Task: estimate the HISS result for O interstitial (O_i) near the interface, o-HfO$_2$(100) on a-SiO$_2$ (amorphous SiO$_2$ layer, 4.8 Å away from interface 1, bonded to 2 silicon atom(s) when the charge is 0 and 2 when it is -2) (remark: one site in one model; the defect moves or rebonds away from this site; its depth differs with its charge; the same calculation in HSE06 missed its lab check).
Answer: transition level above valence band of orthorhombic HfO2 (0/-2) 3.54 eV

Q: What does HISS give for H interstitial (H_i) near the interface, o-HfO$_2$(100) on a-Al$_2$O$_3$ (z = 3.6 Å into a-Al$_2$O$_3$ (z = 0 at interface 1), nearest bonded atoms 1 O at q = +1 and 2 Al at q = -1) (remark: one site in one model; a metastable level in HSE06; the same calculation in HSE06 missed its lab check)?
A: The transition level above valence band of orthorhombic HfO2 (0/-1) is 3.03 eV.